Calculated properties

DFT-PBE run on niobium phosphide (P-6m2), biaxially strained by +1.5% in the (0001) plane, cell otherwise fixed finished: N(E) within ~0.2 eV of EF = 0.277 states/eV per atom, average Fermi velocity = 3.105 10⁵ m/s, elastic strain energy = 8.197 meV atom⁻¹, direction-averaged in-plane stress σip (positive for tension) = 5.150 GPa
WC run on Cu2AsBr (P3m1), +3% uniaxial strain parallel to [11-20] finished: N(E) within ~0.2 eV of EF = 0.342 states/eV per atom, average Fermi velocity = 5.197 10⁵ m/s
DFT-PBEsol run on PtNiGe2 (Pmc21), +3.6% biaxial strain in the (001) plane, other dimensions held finished: N(E) within ~0.2 eV of EF = 0.340 states/eV per atom, direction-averaged in-plane stress σip (positive for tension) = 8.959 GPa
DFT-r2SCAN run on HfCrC (P3m1) finished: N(E) within ~0.2 eV of EF = 0.550 states/eV per atom, average Fermi velocity = 3.003 10⁵ m/s, spin polarization near the Fermi level = -23.77 %, largest atomic spin magnetic moment = 1.915 μ_B
DFT (LDA) run on ReSSe (P6_3mc), at 4 GPa finished: N(E) within ~0.2 eV of EF = 0.705 states/eV per atom
DFT-r2SCAN run on PbTaCSn (P3m1) finished: N(E) within ~0.2 eV of EF = 0.593 states/eV per atom, average Fermi velocity = 4.504 10⁵ m/s
PBE+SOC run on CoTiNi2Ge4 (Pm), ε_biax = +3% in the (100) plane finished: N(E) within ~0.2 eV of EF = 0.493 states/eV per atom
DFT-PBEsol run on TaC (P63/mmc), started as NiAs type finished: N(E) within ~0.2 eV of EF = 0.418 states/eV per atom, average Fermi velocity = 4.723 10⁵ m/s, polycrystalline shear modulus in the Voigt-Reuss-Hill approximation = 184.7 GPa, VRH Young's modulus = 463.5 GPa, total energy with respect to the NaCl-type structure = 374.2 meV atom⁻¹ [observed: TaC (B1, Fm-3m): shear modulus 220 GPa (300 K); TaC (Fm-3m): Young's modulus 540 GPa]
DFT (LDA) run on Sr2HfRuO6 (C2/m) finished: N(E) within ~0.2 eV of EF = 0.297 states/eV per atom, spin polarization near the Fermi level = -86.42 %, largest atomic spin magnetic moment = 1.240 μ_B
DFT-PBE run on rock-salt titanium carbide (Fm-3m), at 7.5 GPa finished: N(E) within ~0.2 eV of EF = 0.145 states/eV per atom
DFT (LDA) run on SiSn (Cm) (remark: doubtful) finished: N(E) within ~0.2 eV of EF = 0.072 states/eV per atom
DFT-PBEsol run on AuNiB (Pmn21), on the lattice of PdNiB finished: N(E) within ~0.2 eV of EF = 0.216 states/eV per atom